MoCl5 adsorbed on a full inhibitor layer of trimethoxy(phenyl)silane (bound by SiPh(OMe)3 + H* → SiC8H11O2* + CH4O; 2.1 per nm²), less one molecule per cell, on a-SiO2 with an OH site density of 4.1 sites/nm² (supercell area of 1.45 nm²) was studied in transition-state theory on r2SCAN+rVV10 (remark: not checked against measurements; one patch of a glass that a learned potential made; the reference layer relaxed to a lower form; the slab has a lower form; with estimated vibrations), where its Arrhenius activation energy of molecular desorption (400 °C) equals 1.17 eV, its log10 of the prefactor of molecular desorption in s⁻¹ (400 °C) equals 17.6, its log10 of the rate constant of molecular desorption in s⁻¹ (250 °C) equals 6.3, its log10 of the rate constant of molecular desorption in s⁻¹ (400 °C) equals 8.8 and its log10 of the rate constant of molecular desorption in s⁻¹ (550 °C) equals 10.4. Within transition-state theory on ωB97M-V//r2SCAN+rVV10, tetrakis(dimethylamido)molybdenum adsorbed on β-Si3N4(0001) with 6.0 OH/nm² and 6.0 NH/nm² (supercell area of 1.50 nm²) (remark: not checked against measurements; the slab has a lower form) is found to have a Arrhenius activation energy of molecular desorption (250 °C) of 0.79 eV, a log10 of the rate constant of molecular desorption in s⁻¹ (150 °C) of 8.3, a log10 of the rate constant of molecular desorption in s⁻¹ (250 °C) of 10.2, a log10 of the rate constant of molecular desorption in s⁻¹ (350 °C) of 11.4 and a log10 of the rate constant of molecular desorption in s⁻¹ (450 °C) of 12.2.